Calculated properties

Calculations on the reaction [C4H3S]* + Ru(tmm)(CO)3 → [C4H3S]Ru(tmm)(CO)2* + CO (Ru(tmm)(CO)3 = tricarbonyl(trimethylenemethane)ruthenium) at a full inhibitor layer of thiophene (bound by thiophene → C4H3S* + ½ H2; 3.9 per nm²), less one molecule per cell, on TiN (100), bare (surface cell area 1.78 nm²) with r2SCAN+rVV10 (remark: an unconfirmed saddle) yield a partial charge of the reacting S atom at the transition state from Bader analysis of 0.08 e, a partial charge of the reacting Ru atom at the transition state from Bader analysis of 0.86 e and a partial charge of the reacting C atom at the transition state from Bader analysis of 1.13 e.

Calculations on the reaction [C6H5S]* + RuO4 → [C6H5S]ORuO3* at a full inhibitor layer of benzenethiol (bound by PhSH → C6H5S* + ½ H2; 5.4 per nm²), less one molecule per cell, on bare copper(111) (surface cell area 1.48 nm²) with r2SCAN+rVV10 yield a partial charge of the reacting S atom at the transition state from Bader analysis of -0.07 e and a partial charge of the reacting O atom at the transition state from Bader analysis of -0.81 e.

Calculations on the reaction [CH3S]* + HfCp(NMe2)3 → NMe2* + [CH3S]Hf(C5H5)(NMe2)2 (HfCp(NMe2)3 = (cyclopentadienyl)tris(dimethylamido)hafnium) at a full inhibitor layer of methanethiol (bound by MeSH + OH* → CH3S* + H2O; 3.3 per nm²), less one molecule per cell, on OH-terminated amorphous HfO$_2$ (6.7 OH nm⁻²) (surface cell area 1.19 nm²) with r2SCAN+rVV10 (remark: one patch of a glass that a learned potential made) yield a partial charge of the reacting S atom at the transition state from Bader analysis of -0.65 e and a partial charge of the reacting N atom at the transition state from Bader analysis of -1.24 e.

Calculations on the reaction ethanedithiol → C2H5S2* + H* (by S-H scission; ethanedithiol = 1,2-ethanedithiol) on bare tungsten(110) (surface cell area 1.13 nm²) with r2SCAN+rVV10 yield a partial charge of the reacting S atom at the transition state from Bader analysis of -0.45 e and a partial charge of the reacting H atom at the transition state from Bader analysis of -0.02 e.

Calculations on the etch step SF6(g) → 5 F (each on 3 Nb) + SF (on 3 Nb) (SF6 breaking its S-F bond) on adsorbate-free Nb(110) (1.23 nm² supercell) with r2SCAN+rVV10 yield a TS Bader partial charge on the reacting S atom of 3.88 e and a TS Bader partial charge on the reacting F atom of -0.70 e.

With r2SCAN+rVV10, we obtain for the reaction C4H9S* → C4H8 + SH* at a full inhibitor layer of butanethiol (bound by BuSH + OH* → C4H9S* + H2O; 4.1 per nm²) on a-MoO$_3$ with 4.1 OH/nm² (Mo native oxide model) (surface cell area 1.46 nm²) (remark: its electronic state is in doubt; may be too low, as electrons probably enter the slab's coarsely sampled conduction band; one patch of a glass that a learned potential made) a partial charge of the reacting S atom at the transition state from Bader analysis of -0.08 e and a partial charge of the reacting H atom at the transition state from Bader analysis of 0.09 e.

With r2SCAN+rVV10, we obtain for the reaction [CH3S]* + Ru(tmm)(CO)3 → [CH3S]Ru(tmm)(CO)2* + CO (Ru(tmm)(CO)3 = tricarbonyl(trimethylenemethane)ruthenium) at a full inhibitor layer of methanethiol (bound by MeSH → CH3S* + ½ H2; 6.3 per nm²) on bare Ru(0001) (1.57 nm² cell) (remark: an unconfirmed saddle) a partial charge of the reacting S atom at the transition state from Bader analysis of -0.33 e, a partial charge of the reacting Ru atom at the transition state from Bader analysis of 0.84 e and a partial charge of the reacting C atom at the transition state from Bader analysis of 1.13 e.